First-principles data

At the GGA-PBE level, Nb2SC MAX phase in P63/mmc shows a density of states within about 0.2 eV of the Fermi level of 0.413 states/eV per atom.